Calculated properties

compound & space group & system & method & remark & cell spin magnetic moment [Bohr magnetons] & maximum atom-resolved spin moment [Bohr magnetons] \\
\hline
AlBN₂ & R3m & Ge dopant on an Al site, substituted fraction x = 1/7 & r²SCAN & doubtful & 0.156 & 0.008 \\